{"formula": "HfSnO4 (hafnium tin oxide)", "sg": "Cmmm", "case": "-2% uniaxial strain parallel to [010]", "xc": "DFT-PBEsol", "CBM effective mass [m₀]": 0.33}
{"formula": "PbHg4S5 (lead mercury sulfide)", "sg": "Imm2", "case": "-2% equibiaxial strain in (100)", "xc": "PBE+D3", "CBM effective mass [m₀]": 0.53}
{"formula": "In2GaAlO6 (indium gallium aluminum oxide)", "sg": "P-6m2", "case": "sheared by +3% between the [0001] and [11-20] axes", "xc": "PW91", "CBM effective mass [m₀]": 0.21}
{"formula": "HfSi2C3", "sg": "P3m1", "xc": "DFT-PBE", "remark": "doubtful", "CBM effective mass [m₀]": 0.68}
{"formula": "Cd7ZnSe8", "sg": "P3m1", "xc": "DFT-r2SCAN", "CBM effective mass [m₀]": 0.10}
{"formula": "YLuO3 (yttrium lutetium oxide)", "sg": "R3c", "case": "[11-20] axis strained by +1.5%, remaining dimensions unchanged", "xc": "DFT-PBEsol", "CBM effective mass [m₀]": 0.43}
{"formula": "YGaAl2N4 (yttrium gallium aluminum nitride)", "sg": "P3m1", "xc": "DFT-PBEsol", "CBM effective mass [m₀]": 0.23}
{"formula": "HfTi2SiO8", "sg": "Pmmm", "xc": "DFT-PBE", "CBM effective mass [m₀]": 0.86}